Calculated properties

a mean-field microkinetic model on RPBE//rev-vdW-DF2 (worse than guessing on published processes) gives CoAl on Al/Co-terminated CoAl(110) (thermal ALD, dosing order: Co(Me-amd)2, AlH(CH$_3$)$_2$) (doses: 10 Pa for 2 s then 100 Pa for 10 s, with 5 s purges, Me-amd: N,N'-dimethylacetamidinate) (remark: this model missed its lab check; the model has no sink for the precursor's carbon, so any that stays limits growth; the cycles deposit an excess of the co-reactant's metal, with solid C favoured; the co-reactant alone keeps depositing its own metal) a net growth per cycle of aluminum at a deposition temperature of 400 °C of 40 atoms/nm² and a net growth per cycle of cobalt at a deposition temperature of 400 °C of 0.00 atoms/nm².

a mean-field microkinetic model on RPBE//rev-vdW-DF2 (worse than guessing on published processes) predicts that thermal atomic layer deposition of TiAl on the Al-terminated (110) surface of γ-TiAl with a Ti(CH$_3$)Cl$_3$/AlI$_3$/H$_2$ pulse sequence (doses: 10 Pa for 2 s then 100 Pa for 10 s then 100 Pa for 10 s, with 5 s purges) (remark: this model missed its lab check; growth from the precursor alone may be false; the model has no sink for the precursor's carbon, so any that stays limits growth; saturation is unsure, as dense layers rebuild the surface; no growth of TiAl; that may be false, as this functional puts deposition too far uphill; the precursor alone deposits more if its residues can form a compound; not yet steady) has a net growth per cycle of aluminum at a deposition temperature of 100 °C of -0.13 atoms/nm² and a net growth per cycle of titanium at a deposition temperature of 100 °C of -0.13 atoms/nm².

a mean-field microkinetic model on r²SCAN+rVV10//rev-vdW-DF2 (worse than guessing on published processes) predicts that thermal ALD of RuAl on Al-terminated RuAl(100) from Ru(EtCp)2, then AlH3(N(CH3)3) (doses: 10 Pa for 2 s then 100 Pa for 10 s, with 5 s purges) (remark: this model missed its lab check; depends on steps whose barriers are unknown; the model has no sink for the precursor's carbon, so any that stays limits growth; no growth of RuAl; that may be false, as this functional puts deposition too far uphill; not yet steady) has a net growth per cycle of aluminum at a deposition temperature of 200 °C of 0.036 atoms/nm² and a net growth per cycle of ruthenium at a deposition temperature of 200 °C of 0.00 atoms/nm².

a mean-field microkinetic model on optB88-vdW//rev-vdW-DF2 (worse than guessing on published processes) gives thermal ALD of Al3Ta on Al-terminated Al3Ta(110) from Ta(CH3)3Cl2, then AlH3(N(CH3)3) (doses: 10 Pa for 2 s then 100 Pa for 10 s, with 5 s purges) (remark: this model missed its lab check; growth from the precursor alone may be false; the model has no sink for the precursor's carbon, so any that stays limits growth; some by-products' volatility is assumed; saturation is unsure, as dense layers rebuild the surface; the cycles deposit an excess of the co-reactant's metal, off the film's composition, with solid Al4C3 favoured; the co-reactant alone keeps depositing its own metal) a net growth per cycle of aluminum at a deposition temperature of 200 °C of 210 atoms/nm² and a net growth per cycle of tantalum at a deposition temperature of 200 °C of 3.6 atoms/nm².

a mean-field microkinetic model on r²SCAN+rVV10//rev-vdW-DF2 (worse than guessing on published processes) predicts that thermal ALD of CuAl2 on Al-terminated θ-CuAl2(001) from Cu(hfac)2, then AlI3, then H2 (doses: 10 Pa for 2 s then 100 Pa for 10 s then 100 Pa for 10 s, with 5 s purges, hfac: hexafluoroacetylacetonate) (remark: this model missed its lab check; the precursor already loosens a ligand as it lands; the model has no sink for the precursor's carbon, so any that stays limits growth; saturation is unsure, as dense layers rebuild the surface; no growth of CuAl2, with solid C favoured; that may be false, as this functional puts deposition too far uphill) has a net growth per cycle of aluminum at a deposition temperature of 200 °C of 0.00 atoms/nm² and a net growth per cycle of copper at a deposition temperature of 200 °C of 0.00 atoms/nm².

a mean-field microkinetic model on r²SCAN+rVV10//rev-vdW-DF2 (worse than guessing on published processes) predicts that thermal ALD of Al3Sc on Al/Sc-terminated Al3Sc(111) from Sc(MeCp)3, then Al(C2H5)3 (doses: 10 Pa for 2 s then 100 Pa for 10 s, with 5 s purges) (remark: this model missed its lab check; growth from the precursor alone may be false; the precursor already loosens a ligand as it lands; the model has no sink for the precursor's carbon, so any that stays limits growth; the cycles deposit an excess of the co-reactant's metal, with solid C favoured; the co-reactant alone keeps depositing its own metal) has a net growth per cycle of aluminum at a deposition temperature of 400 °C of 1.9 atoms/nm² and a net growth per cycle of scandium at a deposition temperature of 400 °C of 0.00 atoms/nm².

a mean-field microkinetic model on optB88-vdW//rev-vdW-DF2 (worse than guessing on published processes) gives thermal ALD of IrAl on Al/Ir-terminated IrAl(110) from IrH(PF3)4, then Al(CH3)2Cl, then H2 (doses: 10 Pa for 2 s then 100 Pa for 10 s then 100 Pa for 10 s, with 5 s purges) (remark: this model missed its lab check; growth from the precursor alone may be false; no growth of IrAl; that may be false, as this functional puts deposition too far uphill; not yet steady) a net growth per cycle of aluminum at a deposition temperature of 400 °C of 0.00 atoms/nm² and a net growth per cycle of iridium at a deposition temperature of 400 °C of 0.00 atoms/nm².

a mean-field microkinetic model on RPBE//rev-vdW-DF2 (worse than guessing on published processes) gives thermally activated ALD of RhAl by successive exposure of the mixed aluminum/rhodium-terminated RhAl(110) surface to RhH(PF$_3$)$_4$, Al(N(CH$_3$)$_2$)3 and H$_2$ (doses: 10 Pa for 2 s then 100 Pa for 10 s then 100 Pa for 10 s, with 5 s purges) (remark: this model missed its lab check; growth from the precursor alone may be false; saturation is unsure, as dense layers rebuild the surface; no growth of RhAl; that may be false, as this functional puts deposition too far uphill) a net growth per cycle of aluminum at a deposition temperature of 100 °C of 0.00 atoms/nm² and a net growth per cycle of rhodium at a deposition temperature of 100 °C of 0.00 atoms/nm².

a mean-field microkinetic model on r²SCAN+rVV10//rev-vdW-DF2 (worse than guessing on published processes) predicts that an ABC-type thermal ALD process for Al3Ti on Al-terminated Al3Ti(110) (A = Ti(CH3CH(CH3)O)4, B = AlCl3, C = H2) (doses: 10 Pa for 2 s then 100 Pa for 10 s then 100 Pa for 10 s, with 5 s purges) (remark: this model missed its lab check; the model has no sink for the precursor's carbon, so any that stays limits growth; saturation is unsure, as dense layers rebuild the surface; no growth of Al3Ti, with solid Al2O3 favoured; that may be false, as this functional puts deposition too far uphill) has a net growth per cycle of aluminum at a deposition temperature of 200 °C of 0.00 atoms/nm², a net growth per cycle of titanium at a deposition temperature of 200 °C of 0.00 atoms/nm², a net growth per cycle of aluminum at a deposition temperature of 300 °C of 0.00 atoms/nm² and a net growth per cycle of titanium at a deposition temperature of 300 °C of 0.00 atoms/nm².

a mean-field microkinetic model on rev-vdW-DF2 (worse than guessing on published processes) predicts that thermal ALD of NiAl on Al/Ni-terminated NiAl(110) from Ni(EtCp)2, then AlCl3, then H2 (doses: 10 Pa for 2 s then 100 Pa for 10 s then 100 Pa for 10 s, with 5 s purges) (remark: this model missed its lab check; growth from the precursor alone may be false; the model has no sink for the precursor's carbon, so any that stays limits growth; self-limited growth, off the film's composition; the precursor alone deposits more if its residues can form a compound; growth that counts as self-limited may still rise with the dose) has a net growth per cycle of aluminum at a deposition temperature of 400 °C of 2.8 atoms/nm² and a net growth per cycle of nickel at a deposition temperature of 400 °C of 22 atoms/nm².